Calculated properties

1. monoclinic Ge5Si3C6 [#8], As on the Si site (As_Si) (site 3 of 3), site fraction 1/9: HSEsol DOS near EF (about ±0.4 eV) 0.126 states/eV per atom
2. monoclinic PtSnS3Te [#8], Bi on the Te site (Bi_Te) (site 1 of 2), site fraction 1/4: r²SCAN+D3(BJ) DOS near EF (about ±0.4 eV) 0.194 states/eV per atom
3. orthorhombic Al4Au3La2Si2 [#65]: r²SCAN DOS near EF (about ±0.4 eV) 0.347 states/eV per atom
4. Ba2S [P4/nmm]: DFT-LDA DOS near EF (about ±0.4 eV) 0.650 states/eV per atom
5. La2Pd2Cu [Immm], neutral Cu vacancy, 40-atom cell: HSE DOS near EF (about ±0.4 eV) 0.595 states/eV per atom
6. L12 Ir3Nb, Ag on the Nb site (Ag_Nb), with 25% silver: DFT-LDA DOS near EF (about ±0.4 eV) 0.700 states/eV per atom
7. tetragonal CdPd5 [#123]: GGA-PBEsol DOS near EF (about ±0.4 eV) 1.216 states/eV per atom
8. monoclinic In8Cu4Ca [#12]: SOGGA DOS near EF (about ±0.4 eV) 0.340 states/eV per atom